Simulation summary

Formula; Symmetry; Theory; Remark; Effective mass of electrons [m₀]
Cs3RbC4O4; No. 38; PBEsol; -; 0.56
KRhSe2; No. 164; TASK; -; 0.47
Sc2O2ClBr; No. 25; r²SCAN+D3(BJ)-ATM; doubtful; 1.72
BiSbSeTe2; No. 8; rev-vdW-DF2; doubtful: the gap is so narrow that the bands may be inverted; 0.13
Ce2S3O; No. 224; PBEsol; doubtful; 1.55
AlGa3S4I4; No. 8; LAK; doubtful; 0.49
BaHfAsPO8; No. 8; mBEEF; doubtful; 1.65
Lu4S5O3; No. 8; SCAN+rVV10; doubtful; 1.06
CsNaMgO2; No. 15; PBEsol; -; 0.32
gamma-silver(I) tungstate; -; r2SCAN; -; 0.62
BiGaO3; No. 26; LDA; -; 0.42
CoRhAs2S2; P21; revTPSS; doubtful; 0.62